Calculated properties

[HISS] Cu5AgSi (space group P4/mmm) (remark: doubtful: it relaxed to a cell whose proportions differ from the given one's by over 8%): theoretical energy gap = 0.00 eV
[DFT-r2SCAN] MgAs2O6 (space group C2/m): electron band mass = 0.45 m₀
[DFT-r2SCAN] ordered NiAl0.5Ga0.5 (space group P4/mmm): formation energy = -0.52 eV atom⁻¹
[DFT-HSE06] ZrCuGa2 (space group P4/mmm), external pressure of 1.5 GPa: mean atomic volume = 16.0 Å³ per atom
[DFT-HSE06] BaNbP2O8 (space group C2/m) (remark: doubtful: a missing or small moment may come from starting with too little spin, or none): theoretical energy gap = 0.00 eV
[rVV10] chlorine (space group Fmmm), external pressure of 2 GPa: lowest q = 0 optical phonon frequency ν_opt (minus sign if imaginary) = -47.64 cm-1
[PET-OMAD-S (machine-learned potential)] GaAl2PAs2 (space group Imm2) (remark: without LO-TO splitting): ω_max(Γ) = 417 cm-1
[DFT (LDA)] Zn3AgCu2 (space group P4/mmm): density of states within about 0.2 eV of the Fermi energy = 0.243 states/eV per atom
[DFT-r2SCAN] HfAgGa (space group P-6m2): mean atomic volume = 17.8 Å³ per atom
[DFT-PBEsol] Sr4Ir4AlSnSi2 (space group I4mm): longitudinal sound velocity vl (polycrystalline) = 3.642 km/s, polycrystalline transverse sound velocity = 2.226 km/s, θD^el = 256.9 K
[r2SCAN+SOC] Ba2CuAl (space group R3m): formation energy = -0.12 eV atom⁻¹
[GFN1-xTB (tight binding)] SnGe2 (space group Imm2): mean atomic volume = 26.7 Å³ per atom
[DFT-r2SCAN] YNi2GeP (space group I4mm): a-axis length = 3.929 Å, cell parameter along the c axis = 9.634 Å, crystallographic density Dx = 6.921 g/cc, mean NN distance = 2.425 Å
[SevenNet-l3i5+D3(BJ) (machine-learned potential)] SP2O6F2 (space group P-3) (remark: without LO-TO splitting): ω_max(Γ) = 1001 cm-1
[DFT-HSE06] MgZn2CdS2Se2 (space group Pm): bulk modulus B = 60 GPa
[DFT-PBEsol] BeCd2Se3 (space group P3m1) (remark: doubtful): average high-frequency dielectric constant = 7.349, long-wavelength index of refraction (isotropic average) = 2.711
[r2SCAN+rVV10] TiNiGe (space group P-62m): mean atomic volume = 13.6 Å³ per atom
[r2SCAN+D3(BJ)] TaSe2H (space group R3m), keeping the TaS2H lattice (remark: without LO-TO splitting): ω_max(Γ) = 1451 cm-1
[rev-vdW-DF2] Ba3SrCu4Sb4 (space group C2/m) (remark: doubtful: it includes the strain energy of another functional's geometry): ΔH_mix relative to BaCuSb (P63/mmc) and SrCuSb (P63/mmc) = 4.717 meV atom⁻¹
[r2SCAN+D3(BJ)-ATM] LaLuV2O8 (space group I-4m2): formation energy = -3.25 eV atom⁻¹
[r2SCAN+SOC] Rh3Ag2Sb (space group P-3m1), +2.4% biaxial strain in the (0001) plane: theoretical energy gap = 0.00 eV
[DFT (LDA)] Cd5PbSe4Te2 (space group P3m1): theoretical energy gap = 0.28 eV
[optB86b-vdW] H-phase Ti2AlN, (0001) biaxial strain, ε = -1%: theoretical energy gap = 0.00 eV; vs expt.: unstrained Ti2AlN (MAX phase, P63/mmc): band gap = 0 eV (a metal, no gap)
[rVV10] Pd6FeCoAg4 (space group I4/mmm) (remark: not the ground state; doubtful: it includes the strain energy of another functional's geometry): ΔH_mix relative to Pd3FeAg2 (P4/mmm) and Pd3CoAg2 (P4/mmm) = -9.508 meV atom⁻¹
[AK13] NaO2Cl (space group C2/c), uniaxial [001] strain of +1%: theoretical lowest direct bandgap = 3.565 eV
[PET-OMat-S (machine-learned potential)] CaCuB (space group P-6m2): mean atomic volume = 16.1 Å³ per atom
[DFT-HSE06] Cu2SnSTeSe (space group P21): directionally averaged hole effective mass (harmonic mean) = 0.354 m₀, ΔH_mix relative to Cu2SnSSe2 (Cmc21) and Cu2SnSTe2 (Cmc21) = 4.844 meV atom⁻¹
[DFT-r2SCAN] Nb2Mn (space group I4/mcm): net magnetization = 0.49 Bohr magnetons per atom
[DFT-r2SCAN] CaMoAsO6 (space group P312): theoretical energy gap = 0.31 eV
[MS-PBEl] Ta3In (space group Cmmm): density of states within about 0.2 eV of the Fermi energy = 0.902 states/eV per atom, mean Fermi speed = 3.986 10⁵ m/s
[MACE-MPA-0 (machine-learned potential)] Y3NiCu2Al3 (space group P-62m) (remark: without LO-TO splitting): ω_max(Γ) = 282 cm-1
[HISS] In5AlN6 (space group P3m1): theoretical lowest direct bandgap = 1.854 eV